Compound  Space group  Case  Method  Remark  Result
MgZnSe2  P-4m2  electron carriers  PBEsol on HSE06 bands  -  conductivity effective mass along a at room temperature 0.18 m0; c-axis conductivity mass at room temperature 0.19 m0
wurtzite zinc selenide  P6_3mc  free holes  PBEsol on HSE06 bands+SOC  -  conductivity effective mass along a at room temperature 0.69 m0; c-axis conductivity mass at room temperature 1.2 m0
AgCd2GaSe4  I-42m  electron carriers  PBEsol on HSE06 bands  -  conductivity effective mass along a at room temperature 0.13 m0; c-axis conductivity mass at room temperature 0.12 m0
Ba2P2Se6  P21/c  electrons  PBEsol on HSE06 bands  The mobility isn't shown to be converged with the carriers' mesh of wavevectors; The power factor isn't converged with the carriers' mesh of wavevectors  300 K effective mass for conductivity calculations 1.2 m0; m*_DOS (all valleys, 300 K) 2.5 m0; effective DOS N_eff (T = 300 K) 10 ×10¹⁹ per cm³; modelled thermopower at room temperature for a carrier density of 1 × 10¹⁸ cm⁻³ -530 μV/K; high-frequency dielectric constant 5.60; total dielectric constant (electronic + ionic) 10.1
1T-zirconium diselenide  P-3m1  free holes  PBEsol on HSE06 bands+SOC  -  conductivity effective mass along a at room temperature 0.59 m0; c-axis conductivity mass at room temperature 0.32 m0
chalcopyrite magnesium silicon arsenide  -  free holes  PBEsol on HSE06 bands+SOC  -  conductivity effective mass along a at room temperature 0.54 m0; c-axis conductivity mass at room temperature 0.25 m0
ZnO (zinc oxide)  F-43m  electron carriers  PBEsol on HSE06 bands  -  300 K effective mass for conductivity calculations 0.25 m0; m*_DOS (all valleys, 300 K) 0.24 m0; effective DOS N_eff (T = 300 K) 0.30 ×10¹⁹ per cm³; modelled thermopower at room temperature for a carrier density of 1 × 10¹⁸ cm⁻³ -270 μV/K; high-frequency dielectric constant 4.10; total dielectric constant (electronic + ionic) 9.3